Calculated properties

| formula | symmetry | case | experimental value | functional | computed E_gap [eV] |
|---|---|---|---|---|---|
| monoclinic Ta2BaSe2S4 | Cm | - | - | LDA | 0.95 |
| (10-10) hexagonal Bi2PdY6 surface | P-62m | t_film = 7.2 Å | - | HSE06 | 0.00 |
| Mg2Au4AgAl | R-3m | - | - | HSEsol | 0.00 |
| orthorhombic Al4Ni2TaTi | Pmm2 | - | - | HSE06 | 0.00 |
| (0 0 1) cubic Ir2Ba surface | P4332 | t_film = 10.0 Å | - | TASK | 0.00 |
| Sb2S3 | P-1 | sheet, 2 layers | bulk Sb2S3 (antimonite, Pnma): band gap = 1.7 eV | HSE06+D3 | 2.99 |
| (1 1 0) orthorhombic Sn4Rh surface | Ccce | t_film = 11.1 Å | - | r²SCAN+SOC | 0.00 |
| (1 1 0) monoclinic Al2Sr3Ge4 surface | C2/m | t_film = 15.8 Å | - | HSE06 | 0.00 |
| Ge3N4 | - | (0001) thin film, thickness ≈ 8 Å, As substituted for the outermost N | - | MS2 | 1.22 |
| V4NiGa | Cmmm | (100) surface, 5.9 Å film | - | HSE06 | 0.00 |
| (11-20) trigonal Y3Sb2Te surface | P-3m1 | t_film = 8.6 Å | - | HSE06 | 0.00 |
| TiRhCoZn | F-43m | (110) surface, 8.3 Å film | - | r²SCAN+rVV10 | 0.00 |